Computed values

Ni₂FeAsO₆ (space group R3)
functional: r2SCAN+U
constant-volume specific heat capacity at 298 K: 0.535 J g⁻¹ K⁻¹

lead uranate (PbUO₄) (space group Pbcm)
functional: DFT-r2SCAN
constant-volume specific heat capacity at 298 K: 0.248 J g⁻¹ K⁻¹

ζ-divanadium pentoxide
functional: DFT-r2SCAN
constant-volume specific heat capacity at 298 K: 0.685 J g⁻¹ K⁻¹

CoPtF₆ (space group R-3)
functional: r2SCAN+U
constant-volume specific heat capacity at 298 K: 0.441 J g⁻¹ K⁻¹

magnesium diselenite (MgSe₂O₅) (space group Pbcn)
functional: DFT-r2SCAN
constant-volume specific heat capacity at 298 K: 0.573 J g⁻¹ K⁻¹

MgCdO2 (space group Cm)
functional: DFT-r2SCAN
constant-volume specific heat capacity at 298 K: 0.466 J g⁻¹ K⁻¹

BaHf(PO₄)₂ (space group P-3)
functional: DFT-r2SCAN
constant-volume specific heat capacity at 298 K: 0.400 J g⁻¹ K⁻¹

chalcopyrite copper aluminium ditelluride
functional: r2SCAN+rVV10
constant-volume specific heat capacity at 298 K: 0.271 J g⁻¹ K⁻¹